{"formula": "ordered Sn₀.₉Si₀.₁", "sg": "Cm, no. 8", "case": "neutral vacant Sn site (site 5 of 9), 30-atom supercell, Sn-rich conditions", "xc": "PET-OMat-S (machine-learned potential)", "energy of formation [eV]": 1.34}
{"formula": "Hf₃Si₃P₈", "sg": "Imm2, no. 44", "case": "neutral vacant P site (site 2 of 4), 28-atom supercell, referenced to the pure elements", "xc": "LDA", "energy of formation [eV]": 1.39}
{"formula": "gallium aluminum arsenide (Ga₅AlAs₆)", "sg": "P3m1, no. 156", "case": "neutral vacant As site (site 3 of 6), 48-atom supercell, referenced to the pure elements", "xc": "PBEsol", "energy of formation [eV]": 2.87}
{"formula": "ordered InP₀.₆Sb₀.₄", "sg": "Cm, no. 8", "case": "neutral vacant P site (site 3 of 3), 30-atom supercell, referenced to the pure elements", "xc": "PW91", "remark": "doubtful: it includes the strain energy of another functional's geometry", "energy of formation [eV]": 1.92}
{"formula": "dhcp Al", "case": "neutral interstitial Al, 48-atom supercell, referenced to the pure elements", "xc": "PBEsol", "energy of formation [eV]": 2.89}
{"formula": "zirconium platinum sulfide (Zr₃PtS₈)", "sg": "R-3m, no. 166", "case": "neutral Pt on the Zr site, 24-atom supercell, referenced to the pure elements", "xc": "PBE", "energy of formation [eV]": 3.90}
{"formula": "Nb2CN", "sg": "P-3m1", "case": "neutral Nb vacancy, 36-atom cell, from the pure elements", "xc": "r²SCAN", "remark": "doubtful: it includes the strain energy of another functional's geometry", "energy of formation [eV]": 3.56}
{"formula": "SnSi₅Ge₅C", "sg": "Pm, no. 6", "case": "neutral interstitial Ge, 24-atom supercell, referenced to the pure elements", "xc": "PBEsol", "energy of formation [eV]": 0.72}
{"formula": "Li", "sg": "Im-3m, no. 229", "case": "neutral interstitial Li, 54-atom supercell, referenced to the pure elements", "xc": "r²SCAN", "remark": "doubtful: it includes the strain energy of another functional's geometry", "energy of formation [eV]": 0.68}
{"formula": "Mg₂TiSiO₆", "sg": "R3, no. 146", "case": "neutral vacant Ti site, 40-atom supercell, referenced to the pure elements", "xc": "PBE", "energy of formation [eV]": 13.91}
{"formula": "La₂SSe₂", "sg": "P-6m2, no. 187", "case": "neutral S on the Se site, 35-atom supercell, referenced to the pure elements", "xc": "PBE", "energy of formation [eV]": -0.15}
{"formula": "ordered Ga₀.₅Al₀.₅N", "sg": "P3m1, no. 156", "case": "neutral vacant Al site (site 2 of 3), 48-atom supercell, referenced to the pure elements", "xc": "PBE+D3(BJ)", "remark": "doubtful: it includes the strain energy of another functional's geometry", "energy of formation [eV]": 9.29}
{"formula": "In₇PAs₆", "sg": "R3, no. 146", "case": "neutral P on the In site (site 2 of 3), 28-atom supercell, referenced to the pure elements", "xc": "PET-OMat-S (machine-learned potential)", "energy of formation [eV]": 1.81}
{"formula": "InN", "sg": "F-43m", "case": "neutral N vacancy, 32-atom cell, In-rich", "xc": "PBEsol", "energy of formation [eV]": 1.41}
{"formula": "cobalt nickel silicide (CoNi₃Si₈)", "sg": "Pmmm, no. 47", "case": "neutral vacant Ni site (site 1 of 2), 24-atom supercell, referenced to the pure elements", "xc": "LDA", "remark": "doubtful: it includes the strain energy of another functional's geometry", "energy of formation [eV]": 2.81}
{"formula": "barium strontium titanium oxide (Ba₂SrTi₃O₉)", "sg": "Amm2, no. 38", "case": "neutral vacant Ba site (site 1 of 2), 30-atom supercell, referenced to the pure elements", "xc": "PBEsol", "energy of formation [eV]": 9.04}
{"formula": "cobalt nickel silicide (Co₃NiSi₈)", "sg": "I4/mmm, no. 139", "case": "neutral vacant Co site (site 1 of 2), 24-atom supercell, referenced to the pure elements", "xc": "PBE", "energy of formation [eV]": 2.63}
{"formula": "lithium tantalum niobium oxide (Li₂TaNbO₆)", "sg": "R3, no. 146", "case": "neutral vacant Nb site, 40-atom supercell, referenced to the pure elements", "xc": "PBE", "energy of formation [eV]": 17.09}
{"formula": "Ga₄PAsSb₂", "sg": "P1, no. 1", "case": "neutral vacant As site, 32-atom supercell, referenced to the pure elements", "xc": "r²SCAN", "energy of formation [eV]": 2.74}
{"formula": "ordered W₀.₂₅Mo₀.₇₅N", "sg": "P-6m2, no. 187", "case": "neutral vacant N site (next to 6 Mo), 32-atom supercell, referenced to the pure elements", "xc": "LAK", "remark": "doubtful: it includes the strain energy of another functional's geometry", "energy of formation [eV]": 1.30}
{"formula": "W2Mo2S3Te5", "sg": "Pm", "case": "neutral Te-on-W antisite (next to 6 Te), 24-atom cell, from the pure elements", "xc": "vdW-DF-cx", "remark": "doubtful: it includes the strain energy of another functional's geometry", "energy of formation [eV]": 2.78}
{"formula": "Nb-Pb-Sn compound Nb₆PbSn", "sg": "Pm-3, no. 200", "case": "neutral Nb on the Sn site, 32-atom supercell, referenced to the pure elements", "xc": "PET-OMat-S (machine-learned potential)", "energy of formation [eV]": 0.71}
{"formula": "marcasite-type FeSe2", "sg": "Pnnm", "case": "neutral Se interstitial, 24-atom cell, Se-rich", "xc": "WC", "remark": "doubtful: it includes the strain energy of another functional's geometry", "energy of formation [eV]": 4.40}
{"formula": "Sn₅SiGe₆", "sg": "P31m, no. 157", "case": "neutral vacant Ge site (site 3 of 3), 36-atom supercell, referenced to the pure elements", "xc": "PBE", "energy of formation [eV]": 1.89}